First-principles data

crystal; symmetry; method; me* [m_0]
CaYCr2O8; F222, orthorhombic; r2SCAN+U; 3.90
RbTlCaF4; I4mm, tetragonal; r2SCAN meta-GGA; 0.75
Cs2PbNiBr6; Fm-3m, cubic; r2SCAN+U+rVV10; 2.10
K2NaH2Cl; P4/mmm, tetragonal; r2SCAN meta-GGA; 0.48
Tl2MnCl3F; Immm, orthorhombic; r2SCAN+U+rVV10; 0.44
Ag3PdF6; Fmmm, orthorhombic; r2SCAN meta-GGA; 1.20
CuCoS2; P21/m; r2SCAN meta-GGA; 0.56
BaZnWF7; P21/c; r2SCAN+U; 0.54